DFT results

amorphous InGaZnO4, O atom (neighbours Zn at 1.94 Å (which has 4 O), Zn at 1.95 Å (4 O), Zn at 2.06 Å (5 O), In at 2.51 Å (6 O); 3.32 Å from the defect) at an O vacancy (charge 0; the missing O was bonded to 2 In and 2 Zn; nearest metals In at 1.7 Å, Zn at 1.8 Å, In at 2.4 Å, Ga at 3.0 Å and Zn at 3.5 Å) by LAK on r2SCAN geometries (remark: such values missed their lab check; a learned potential made the glass; includes a lasting rearrangement of the glass) -> quadrupole coupling C_Q of ¹⁷O 3.59 MHz, field-gradient asymmetry η 0.20